Computed values

V_O defect in amorphous InGaZnO4 generated with a cooling rate of 270 K/ps, N = 168 atoms, sample 7 by DD-PBE0 (remark: a learned potential made the glass; not checked against measurements; corrected for the glass's own relaxation) → +2/0 transition level depth below the conduction band edge, from the global-minimum site of each charge state 0.15 eV